Calculated properties

compound; space group; case; functional; remark; result
monoclinic hafnia; P2₁/c; complex of interstitial H and N on the O site, on the O site with 3 Hf neighbours at a mean 2.08 Å, net spin 1 μB at charge +1 and 0 μB at charge 0; HISS + one-dimensional multiphonon theory with HSE06 coupling; "one charge is never the lowest (negative U); the host also self-traps holes; other routes probably dominate; such values missed their lab check badly, and real capture can be far faster"; direct multiphonon capture cross-section at 300 K (hole capture at charge 0) 1.4e-17 cm²
4H-SiC; P63mc; interstitial W, net spin 1 μB at charge +1 and 0 μB at charge 0; HSE06 + one-dimensional multiphonon theory; "other routes probably dominate; such values missed their lab check badly, and real capture can be far faster"; "direct multiphonon capture cross-section at 300 K (electron capture at charge +1) 1.6e-18 cm²; direct multiphonon capture cross-section at 150 K (electron capture at charge +1) 1.6e-18 cm²; direct multiphonon capture cross-section at 450 K (electron capture at charge +1) 2.2e-18 cm²; direct multiphonon capture coefficient at 300 K (electron capture at charge +1) 3.1e-11 cm³/s; activation energy of the capture cross-section near 300 K (electron capture at charge +1) 0.01 eV"
β-Si3N4; P63/m; N on Si's site, net spin 1 μB at charge 0 and 0 μB at charge -1, in a metastable form at charge -1; DD-r2SCAN + one-dimensional multiphonon theory with HSE06 coupling; "from an extrapolated curve; other routes probably dominate; depends on where the coupling is taken; such values missed their lab check badly, and real capture can be far faster"; direct multiphonon capture cross-section at 300 K (hole capture at charge -1) 1.7e-22 cm²
wurtzite gallium nitride; P6₃mc; complex of a Ga monovacancy and Mn on the Ga site, net spin 3 μB at charge -2 and 4 μB at charge -3; HSE06 + one-dimensional multiphonon theory; such values missed their lab check badly, and real capture can be far faster; "direct multiphonon capture cross-section at 300 K (electron capture at charge -2) 7.3e-19 cm²; direct multiphonon capture cross-section at 150 K (electron capture at charge -2) 1.1e-19 cm²; direct multiphonon capture cross-section at 450 K (electron capture at charge -2) 1.7e-18 cm²; direct multiphonon capture coefficient at 300 K (electron capture at charge -2) 1.9e-11 cm³/s; activation energy of the capture cross-section near 300 K (electron capture at charge -2) 0.06 eV"
IGZO; P2/m; complex of an O monovacancy and a Ga-on-Zn antisite, with its cations ordered, on the O site with 2 Ga + 2 Zn neighbours at a mean 1.99 Å, net spin 1 μB at charge +2 and 0 μB at charge +1, in a metastable form at charge +2; HISS + one-dimensional multiphonon theory with HSE06 coupling; "one charge is never the lowest (negative U); the pair isn't bound at some charges; near or past the s-wave limit, so it only shows fast capture; such values missed their lab check badly, and real capture can be far faster"; direct multiphonon capture cross-section at 300 K (electron capture at charge +2) 1.7e-12 cm²